DFT results

c-silicon, Sc(Si), charge +1, atom: Sc with 9 Si at 2.57 to 3.18 Å, part of the defect; PBEsol ΔSCF on r2SCAN geometries (remark: such values missed their lab check, which had only other elements; one k-point can split like atoms by about 0.3 eV; less sure, as charge may have moved towards the hole); ΔEB(Sc 2p) relative to Sc_Si (q = -1): 0.76 eV
C-type scandia, Hᵢ, charge +1, atom: Sc with 6 O at 2.01 to 2.43 Å, 3.4 Å from the defect; PBEsol ΔSCF on r2SCAN geometries (remark: such values missed their lab check, which had only other elements); Sc 2p binding energy shift with respect to the corresponding site in the pristine bulk: 0.42 eV; Sc 2p BE shift referenced to the mean over Sc sites in the pristine host: 0.40 eV